Calculations on RuAgF₆ [No. 148] (+2.4% uniaxial strain along [0001]) with DFT-PBEsol yield a net magnetization of 0.38 μB per atom.

With HLE17, we obtain for CrSCl [No. 156] (at 6 GPa) a net magnetization of 1.00 μB per atom.

With DFT (LDA), we obtain for Cr5Ir [P4/mmm] (remark: doubtful: the smearing may have much effect on the result) a net magnetization of 0.00 μB per atom.

Calculations on TlNiGaF₆ [No. 149] with DFT-r2SCAN yield a net magnetization of 0.22 μB per atom.